Computed values

InSbP₄O₁₄ (Pna2₁, #33) / DFT-r2SCAN / high-frequency dielectric constant ε∞ (r2SCAN): 2.75
KIO₃ (R3c, #161) / DFT-r2SCAN / high-frequency dielectric constant ε∞ (r2SCAN): 3.28
Lu₃SbO₇ (Cmcm, #63) / DFT-r2SCAN / high-frequency dielectric constant ε∞ (r2SCAN): 4.01
TaSb₃O₇ (P-1, #2) / DFT-r2SCAN / high-frequency dielectric constant ε∞ (r2SCAN): 5.32
SnHgRb₂S₄ (C2, #5) / DFT-r2SCAN / high-frequency dielectric constant ε∞ (r2SCAN): 4.57
CaZn(AsO4)(OH) (P212121) / DFT-r2SCAN / high-frequency dielectric constant ε∞ (r2SCAN): 3.25
Mg3ZnO4 (Pm-3m) / DFT-r2SCAN / high-frequency dielectric constant ε∞ (r2SCAN): 3.43
MgGeAs₂ (I-42d, #122) / DFT-r2SCAN / high-frequency dielectric constant ε∞ (r2SCAN): 10.00
Cd₂HgMgS₄ (I-42m, #121) / DFT-r2SCAN / high-frequency dielectric constant ε∞ (r2SCAN): 5.49
CdCu₂SiTe₂Se₂ (C2, #5) / DFT-r2SCAN / high-frequency dielectric constant ε∞ (r2SCAN): 9.63
AlInSeS₂ (Cmc2₁, #36) / DFT-r2SCAN / high-frequency dielectric constant ε∞ (r2SCAN): 5.61
BeMgTe₂ (I-42d, #122) / DFT-r2SCAN / high-frequency dielectric constant ε∞ (r2SCAN): 5.96